First-principles data

* clean Cu(111) surface, N atom (bonded to 2 C and Si) of intact adsorbed SiH2(NMe2)2, surface coverage 1.14 nm⁻²: r2SCAN+rVV10 bond length N-C 1.45 Å, bond length N-Si 1.71 Å, height above the adsorbate-free surface's top heavy atom 3.1 Å
* (001)-oriented monoclinic ZrO$_{2}$ after surface hydroxylation (7.5 × 10¹⁴ OH/cm² in bridging sites), N atom (in C12H29N3Ta; bonded to C and Ta) of the adsorbed product of the step O-H* + Ta(NtBu)(NEt2)3 → O-Ta(NtBu)(NEt2)2* + HNEt2, surface coverage 0.93 nm⁻²: r2SCAN+rVV10 (remark: the product may have lower forms) bond length N-C 1.44 Å, bond length N-Ta 1.78 Å, height above the adsorbate-free surface's top heavy atom 2.2 Å